a film of α-Ga(001) on tetragonal Ti2N(110) was studied in r²SCAN+rVV10, where its work of separation equals 3.89 J/m², its shortest distance across equals 2.60 Å and its contact potential equals 0.829 eV.